r²SCAN+U predicts that LiCoPO4 (space group C2/c) has an avg. Bader vol. (Li) of 3.1 Å3, an avg. Bader vol. (Co) of 9.1 Å3, an avg. Bader vol. (P) of 2.8 Å3 and an avg. Bader vol. (O) of 13.4 Å3.